First-principles data

r²SCAN on HSE06 geometries run on wurtzite gallium(III) nitride (P6₃mc, no. 186), Co interstitial, charge +2, spin 3/2, about C3v symmetry, nucleus: Ga with 4 N at 1.94 to 1.98 Å, 3.82 Å from the atom with the most spin, mean of 3 alike (remark: the isotropic part lacks core polarization; in a test radical the isotropic part was over 25% off the all-electron value) finished: isotropic hyperfine parameter a(⁶⁹Ga) = -1.46 MHz, ⁶⁹Ga anisotropic hyperfine parameter b (A∥ = a + 2b) = 0.47 MHz